Simulation summary

formula & symmetry & system & theory & result \\
\hline
CoSi & Pnma & - & SG4 & density of states within about 0.2 eV of the Fermi level 0.608 states/eV per atom \\
B2 AlNi & - & uniaxially strained by +1% along [110] & DFT-LDA & density of states within about 0.2 eV of the Fermi level 0.398 states/eV per atom; mean Fermi velocity 7.242 10⁵ m/s; energy relative to the unstrained cell 0.992 meV/atom; uniaxial stress, positive in tension 2.687 GPa \\